Calculated properties

compound & space group & case & theory & remark & energy of formation [eV] \\
\hline
Hf$_{2}$V$_{2}$GeSi & P4mm & neutral germanium-on-silicon antisite, relative to the pure elements, supercell of 24 atoms & DFT-PBEsol & - & 0.3 \\
PbCdPF & P4/nmm & neutral lead-on-phosphorus antisite, relative to the pure elements, supercell of 32 atoms & r2SCAN+rVV10 & - & 1.3 \\
TaSbO$_{5}$ & Pm & neutral oxygen-site vacancy (next to 2 Sb and 1 Ta), relative to the pure elements, supercell of 28 atoms & DFT-PBE & doubtful: it includes the strain energy of another functional's geometry & 3.2 \\
HfTiN$_{2}$ & P4/mmm & neutral hafnium-on-titanium antisite, relative to the pure elements, supercell of 32 atoms & PET-MAD-S 1.6 (machine-learned potential) & - & 0.0 \\
Ba$_{2}$HfZrO$_{6}$ & P4/mmm & neutral zirconium-site vacancy, relative to the pure elements, supercell of 40 atoms & WC & doubtful: it includes the strain energy of another functional's geometry & 16.5 \\
Sn$_{2}$Si$_{3}$C$_{4}$Ge & Cm & neutral germanium-on-tin antisite (next to 3 C and 1 Ge), relative to the pure elements, supercell of 30 atoms & rSCAN & doubtful: it includes the strain energy of another functional's geometry & -0.5 \\
TlBi$_{2}$ & P6/mmm & neutral bismuth-site vacancy, 36-atom cell, Bi-rich growth conditions & PET-MAD-S 1.6 (machine-learned potential) & - & 0.3 \\
WMoN2 & P3m1 & neutral W vacancy (site 1 of 2), 32-atom cell, from the pure elements & PW91 & doubtful: it includes the strain energy of another functional's geometry & -0.3 \\